Calculations on CuNi2SeS2 (space group Cmc21) with DFT (r2SCAN) yield a S 3p orbital occupancy per atom of 4.8 and a DOS-weighted average of E − EF over occupied S 3p states of -4.12 eV.
With DFT (r2SCAN), we obtain for Mn2Co2Ni2InAl (space group P-4m2) (remark: metallic, and in good metals electrons carry most of the heat) a bulk-to-shear modulus ratio of 1.75, a vl of 5.96 km s⁻¹, a transverse speed of sound of 3.39 km s⁻¹, a mean sound speed of 3.77 km s⁻¹, a Debye temp. of 482 K and a theoretical minimum κL of 1.3 W/(m·K).
With DFT (r2SCAN), we obtain for tetragonal Ag3Zn12Ga (space group P4/mmm) a calculated E_gap of 0.0 eV.
With DFT (r2SCAN), we obtain for BaGeV2O8 (space group P-3) an elastic stiffness C15 of 2.7 GPa.
Calculations on tetragonal SrCoGe3 (space group I4mm) with DFT (r2SCAN) yield a modulus of elasticity in shear of 45.0 GPa, a modulus of elasticity of 115 GPa, a Poisson ratio of 0.28, a ρ of 6.45 g/cc, a modulus of hydrostatic compression of 87.3 GPa and a universal anisotropy factor AU of 0.06.
With DFT (r2SCAN), we obtain for rhombohedral Ta3V3Sn2 (space group R32) a V quadrupolar coupling magnitude of 3.80 MHz, a V NQR frequency ν_NQR (highest line) of 0.808 MHz, an EFG Vzz (Sn) of 1.06 ×10²¹ V/m² and a ηQ(Sn) of 0.31.
With DFT (r2SCAN), we obtain for La2Pd5Cu5 (space group Pmmm) a colour parameter L* of 82, a CIELAB a* (+ red, − green) of -2, a color parameter b* of 3 and a chroma in the CIE L*a*b* colour space of 3.
With DFT (r2SCAN), we obtain for hexagonal La3IrAl3Ge2 (space group P-62m) a nearest-neighbour bond length d(Ir–Al) of 2.70 Å, a nearest-neighbour bond length d(Al–Ge) of 2.97 Å and a nearest-neighbour bond length d(La–Ir) of 3.01 Å.
With r²SCAN+U, we obtain for FeHfTaO6 (space group P42nm) a volume of 12 Å³ per atom.
Calculations on C10H6O2S2 (space group P21/c) with r²SCAN+rVV10 yield a conduction-band effective mass along the [101] axis of 1.8 m0, a conduction-band effective mass at 22° from the a axis of 11 m0 and an electron effective mass along the b axis of 16 m0.
Calculations on trigonal K2Mn(PO4)2 (space group P-3) with r²SCAN+U yield an O 2p orbital occupancy per atom of 5.0 and an occupied O 2p band center relative to the valence band maximum of -2.51 eV.
With r²SCAN+U, we obtain for MnSbO2(PO4) (space group Pbcn) a mean Bader effective charge QB of Mn of 1.63 e, a mean Bader effective charge QB of Sb of 3.14 e, a mean Bader effective charge QB of P of 3.86 e and a mean Bader effective charge QB of O of -1.44 e.
With r²SCAN+rVV10, we obtain for triclinic C24H32CuN4O6 (space group P-1) an energy above hull (E_hull) of 126 meV atom⁻¹, a cohesive energy of 4.77 eV/atom and a ρ of 1.51 g/cc.
Calculations on Co2Pt (space group Pnma) with DFT (r2SCAN) yield a Fermi-level DOS projected onto Co 3d orbitals (per eV per Co atom) of 0.83 and a Fermi-level DOS projected onto Pt 5d orbitals (per eV per Pt atom) of 0.33.
Calculations on monoclinic Nb7P4 (space group C2/m) with DFT (r2SCAN) yield a plasma energy of 2.62 eV, a r.m.s. Fermi speed of 2.81 ×10⁵ m/s, a ρ·λ of 21.8 ×10⁻¹⁶ Ω m², a lowest Drude plasma frequency of 2.42 eV, a maximum plasma energy ħω_p of 2.95 eV and a figure of merit ρλ along the optimal transport axis of 18.0 ×10⁻¹⁶ Ω m².
With DFT (r2SCAN), we obtain for monoclinic Ti4NbN5 (space group C2/m) a mean Bader effective charge QB of Ti of 1.83 e, a mean Bader effective charge QB of Nb of 1.83 e and a mean Bader effective charge QB of N of -1.83 e.
With DFT (r2SCAN), we obtain for orthorhombic Y3Ag4Si4 (space group Immm) a ρλ product along the least favorable axis of 65.3 ×10⁻¹⁶ Ω m².
Calculations on triclinic PdTi2S6 (space group P-1) with r²SCAN+SOC yield a valence-band spin splitting of 0.00 meV, a valence-band linear Rashba/Dresselhaus spin-splitting coefficient of 0.00 eV Å, a conduction-electron spin splitting of 0.00 meV and a CB spin-splitting coefficient α of 0.00 eV Å.
With r²SCAN+rVV10, we obtain for orthorhombic AgMgTe2 (space group Amm2) a nearest-neighbour bond length d(Mg–Te) of 2.84 Å and a nearest-neighbour bond length d(Ag–Te) of 2.87 Å.
Calculations on tetragonal LaTaCo (space group P4/nmm) with DFT (r2SCAN) yield a ρλ product along the least favorable axis of 11.7 ×10⁻¹⁶ Ω m².
With DFT (r2SCAN), we obtain for rhombohedral Mg2TiSnO6 (space group R3) an elastic stiffness C15 of -5.8 GPa.
Calculations on triclinic Co3Cr3Sb2O16 (space group P1) with r²SCAN+U shifted to the HSE06 gap yield a calculated absorption edge offset above Eg of 0.12 eV, a photon energy at which the direct absorption coefficient reaches 10 μm⁻¹ of 2.54 eV, a linear absorption coefficient (direct transitions, 589 nm) of 0.00 per μm and a photovoltaic efficiency limit of a 0.5 μm film from direct optical transitions of 17.3 %.
With DFT (r2SCAN), we obtain for orthorhombic ScHf3Co2 (space group Pmc21) an EFG Vzz (Sc) of -0.78 ×10²¹ V/m², a ηQ(Sc) of 0.12, a Sc quadrupolar coupling magnitude of 4.13 MHz and a Sc NQR frequency ν_NQR (highest line) of 0.883 MHz.
Calculations on RbRhF4 (space group I4/mcm) with r²SCAN+SOC yield a valence-band spin splitting of 0.00 meV, a valence-band linear Rashba/Dresselhaus spin-splitting coefficient of 0.00 eV Å, a conduction-electron spin splitting of 0.00 meV and a CB spin-splitting coefficient α of 0.00 eV Å.